{"compound": "pristine β-Si3N4(0001)", "system": "Cl atom (bonded to Si of the surface) of reacted HCl (split into Cl (on Si) and H (on N)), adsorbate coverage of 0.67 per nm²", "method": "HSE06 ΔSCF on r2SCAN+rVV10 geometries", "remark": "its lab check passed, but had no case like this; the surface is metastable, as it has a lower form; other products may be lower", "Cl 2p3/2 core-level binding energy (CLBE, from the surface's pre-adsorption vacuum level, aligned to one measured peak) [eV]": 204.90}
{"compound": "pristine (0001) facet of α-phase Al2O3", "system": "Cl atom (bonded to Si, and to Al of the surface) of intact adsorbed SiCl4, adsorbate coverage of 0.73 per nm²", "method": "r2SCAN ΔSCF on r2SCAN+rVV10 geometries", "remark": "its lab check passed, but had no case like this; at best metastable, as a reacted form is lower", "Cl 2p3/2 core-level binding energy (CLBE, from the surface's pre-adsorption vacuum level, aligned to one measured peak) [eV]": 206.79}
{"compound": "silicon (100) surface (2×1) whose dimers each carry one hydrogen atom and one OH group, with all the groups on the same side of the row", "system": "Cl atom (in BCl2; bonded to B; one of 2 alike) of reacted BCl3 (split into BCl2HO (with OH from the slab, with no bond to the surface) and Cl (on Si)), adsorbate coverage of 0.85 per nm²", "method": "PBEsol ΔSCF on r2SCAN+rVV10 geometries", "remark": "its lab check passed, but had no case like this; other products may be lower", "Cl 2p3/2 core-level binding energy (CLBE, from the surface's pre-adsorption vacuum level, aligned to one measured peak) [eV]": 204.52}
{"compound": "bare amorphous InGaZnO4", "system": "Cl atom (bonded to Si, and to Zn of the surface) of intact adsorbed SiMe3Cl, coverage 0.86 per nm²", "method": "r2SCAN ΔSCF on r2SCAN+rVV10 geometries", "remark": "its lab check passed, but had no case like this; one small patch, and a learned potential made the glass; at best metastable, as a reacted form is lower", "Cl 2p3/2 core-level binding energy (CLBE, from the surface's pre-adsorption vacuum level, aligned to one measured peak) [eV]": 206.20}
{"compound": "clean (010)-oriented NiSi surface (Pnma convention, b shorter than a and c)", "system": "Cl atom (in Cl2Sn; bonded to Sn, and to Ni of the surface) of reacted SnCl4 (split into Cl2Sn (on Ni and Si) and 2 × Cl (on Si)), adsorbate coverage of 0.89 per nm²", "method": "RPBE ΔSCF on r2SCAN+rVV10 geometries", "remark": "its lab check passed, but had no case like this; the thin slab distorts; the surface is metastable, as it has a lower form; other products may be lower", "Fermi-referenced Cl 2p3/2 XPS binding energy calibrated to a single measured peak [eV]": 198.09}
{"compound": "bare m-HfO2(-111) surface", "system": "Cl atom (bonded to Hf of the surface) of reacted Si2Cl6 (split into Cl4Si2 (on Hf and O) and 2 × Cl (on Hf)), adsorbate coverage of 0.76 per nm²", "method": "r2SCAN ΔSCF on r2SCAN+rVV10 geometries", "remark": "its lab check passed, but had no case like this; other products may be lower", "Cl 2p3/2 core-level binding energy (CLBE, from the surface's pre-adsorption vacuum level, aligned to one measured peak) [eV]": 203.09}
{"compound": "α-cristobalite SiO2(101) surface with 4.9 single silanol groups per nm²", "system": "Cl atom (in Cl2HHfSe; bonded to Hf; one of 2 alike) of the adsorbed product of the step O-HfCl3* + H2Se → O-HfCl2(SeH)* + HCl (earlier: HfCl4 binds at O-H and loses Cl as HCl), adsorbate coverage of 0.61 per nm²", "method": "r2SCAN ΔSCF on r2SCAN+rVV10 geometries", "remark": "its lab check passed, but had no case like this; the product may have lower forms", "Cl 2p3/2 core-level binding energy (CLBE, from the surface's pre-adsorption vacuum level, aligned to one measured peak) [eV]": 204.62}
{"compound": "clean Co(0001) surface", "system": "Cl atom (bonded to Hf, and to Co of the surface; one of 2 alike) of intact adsorbed HfCl4, adsorbate coverage of 1.19 per nm²", "method": "r2SCAN ΔSCF on r2SCAN+rVV10 geometries", "remark": "its lab check passed, but had no case like this", "Fermi-referenced Cl 2p3/2 XPS binding energy calibrated to a single measured peak [eV]": 198.56}
{"compound": "hydroxylated wurtzite ZnO(0001), with 5.6 bridging OH per nm²", "system": "Cl atom (in ClH2Si; bonded to Si) of the adsorbed product of the step O-H* + SiH2Cl2 → O-SiH2Cl* + HCl, coverage 0.92 per nm²", "method": "HSE06 ΔSCF on r2SCAN+rVV10 geometries", "remark": "its lab check passed, but had no case like this; the slab has an unscreened polarization field; the slab's own field lowers the top's lines by roughly 0.2 eV against the substrate's; the product may have lower forms", "Cl 2p3/2 core-level binding energy (CLBE, from the surface's pre-adsorption vacuum level, aligned to one measured peak) [eV]": 203.59}
{"compound": "HfO2 on (001) silicon", "system": "added Cl atom (bonded to 1 Si at 2.08 Å; 1.3 Å into the amorphous HfO2 from the interface) at a Si dangling bond (backed by three Si) with added Cl (charge 0; 0.3 Å into the amorphous HfO2 from the interface) in a stack", "method": "HSE06 ΔSCF", "remark": "atoms' shifts narrowly missed their lab check; one small model of the interface", "Cl 2p3/2 core-level binding energy referenced to the Si VBM, calibrated against one measured line [eV]": 198.34}
{"compound": "bare AlN(10-10) surface", "system": "Cl atom (in ClMoO2; bonded to Mo) of the adsorbed product of the step MoO2Cl2 → MoO2Cl* + Cl*, adsorbate coverage of 1.08 per nm²", "method": "HSE06 ΔSCF on r2SCAN+rVV10 geometries", "remark": "its lab check passed, but had no case like this; the product may have lower forms", "Cl 2p3/2 core-level binding energy (CLBE, from the surface's pre-adsorption vacuum level, aligned to one measured peak) [eV]": 203.69}
{"compound": "clean Ru(0001) surface", "system": "Cl atom (bonded to 3 Ru of the surface) of reacted SiHCl3 (split into Cl2Si (on Ru), H (on Ru) and Cl (on Ru)), adsorbate coverage of 0.99 per nm²", "method": "RPBE ΔSCF on r2SCAN+rVV10 geometries", "remark": "its lab check passed, but had no case like this; other products may be lower", "Fermi-referenced Cl 2p3/2 XPS binding energy calibrated to a single measured peak [eV]": 198.87}
{"compound": "bare NiAl(110) surface", "system": "Cl atom (bonded to W) of intact adsorbed WCl5, adsorbate coverage of 1.08 per nm²", "method": "RPBE ΔSCF on r2SCAN+rVV10 geometries", "remark": "its lab check passed, but had no case like this; a charge-transfer final state, so the main line may lie higher", "Fermi-referenced Cl 2p3/2 XPS binding energy calibrated to a single measured peak [eV]": 197.19}
{"compound": "Si0.5Ge0.5(100)-(2×1), with one Cl on each dimer atom", "system": "surface Cl atom (bonded to Ge; 0.1 Å below the surface's top heavy atom; one of 4 alike)", "method": "PBEsol ΔSCF on r2SCAN+rVV10 geometries", "remark": "one random arrangement of the alloy", "Cl 2p3/2 core-electron binding energy (CEBE) relative to vacuum after calibration to a single measured line [eV]": 204.11}
{"compound": "TiN(111) with a complete O monolayer at the would-be N positions and 1/3 ML of H bound to O", "system": "Cl atom (bonded to Al; accepting an H bond from O; one of 3 alike) of intact adsorbed AlCl3, adsorbate coverage of 1.08 per nm²", "method": "r2SCAN ΔSCF on r2SCAN+rVV10 geometries", "remark": "its lab check passed, but had no case like this; an idealized termination", "Fermi-referenced Cl 2p3/2 XPS binding energy calibrated to a single measured peak [eV]": 199.62}
{"compound": "clean Ir(111) surface", "system": "Cl atom (in Cl2Si; bonded to Si) of reacted Si2Cl6 (split into Cl2Si (on Ir), Cl3Si (on Ir) and Cl (on Ir)), adsorbate coverage of 0.98 per nm²", "method": "RPBE ΔSCF on r2SCAN+rVV10 geometries", "remark": "its lab check passed, but had no case like this; other products may be lower", "Fermi-referenced Cl 2p3/2 XPS binding energy calibrated to a single measured peak [eV]": 198.85}
{"compound": "clean Mo(110) surface", "system": "Cl atom (bonded to 3 Mo of the surface) of reacted ClF3 (split into Cl (on Mo) and 3 × F (on Mo)), adsorbate coverage of 0.89 per nm²", "method": "RPBE ΔSCF on r2SCAN+rVV10 geometries", "remark": "its lab check passed, but had no case like this; other products may be lower", "Fermi-referenced Cl 2p3/2 XPS binding energy calibrated to a single measured peak [eV]": 199.43}
{"compound": "clean Al(111) surface", "system": "Cl atom (bonded to Al, and to Al of the surface) of intact adsorbed AlMe2Cl, adsorbate coverage of 0.91 per nm²", "method": "RPBE ΔSCF on r2SCAN+rVV10 geometries", "remark": "its lab check passed, but had no case like this", "Fermi-referenced Cl 2p3/2 XPS binding energy calibrated to a single measured peak [eV]": 199.23}
{"compound": "OH-terminated bixbyite Y2O3(111) with a bridging OH density of 3.1 nm⁻²", "system": "Cl atom (in Cl3Hf; bonded to Hf; accepting an H bond from O) of the adsorbed product of the step O-H* + HfCl4 → O-HfCl3* + HCl, adsorbate coverage of 0.52 per nm²", "method": "PBEsol ΔSCF on r2SCAN+rVV10 geometries", "remark": "its lab check passed, but had no case like this; the product may have lower forms", "Cl 2p3/2 core-level binding energy (CLBE, from the surface's pre-adsorption vacuum level, aligned to one measured peak) [eV]": 203.03}
{"compound": "clean W(110) surface", "system": "Cl atom (bonded to 3 W of the surface; one of 2 alike) of reacted WCl5 (split into Cl3W (on W) and 2 × Cl (on W)), adsorbate coverage of 0.88 per nm²", "method": "r2SCAN ΔSCF on r2SCAN+rVV10 geometries", "remark": "its lab check passed, but had no case like this; other products may be lower", "Fermi-referenced Cl 2p3/2 XPS binding energy calibrated to a single measured peak [eV]": 199.50}
{"compound": "bare Cu(111)", "system": "Cl atom (bonded to 3 Cu of the surface; one of 3 alike) of reacted PCl3 (split into P (on Cu) and 3 × Cl (on Cu)), coverage 1.14 per nm²", "method": "r2SCAN ΔSCF on r2SCAN+rVV10 geometries", "remark": "its lab check passed, but had no case like this; other products may be lower", "Fermi-referenced Cl 2p3/2 XPS binding energy calibrated to a single measured peak [eV]": 198.24}